The reaction Si-C + H2S → Si-SH + H-C of one molecule with one Si-C bond in hydrogenated amorphous silicon carbonitride (SiCN:H) with 39% H (modelled as Si36N22C28H54) (at one 1.85 Å bond picked as typical, with the attacked Si bonded to 1 H, 1 N and 2 C, and the leaving C to 1 H and 3 Si at angles of 106°, 110° and 116° to the bond, in the product) was studied in r²SCAN+rVV10 (remark: the glass is a bond-switching model), where its distance from the attacked Si to the leaving C equals 2.83 Å, its distance from the attacked Si to the molecule's S equals 2.15 Å, its distance from the molecule's S to the transferred H equals 4.12 Å and its distance from the leaving C to the transferred H equals 1.08 Å.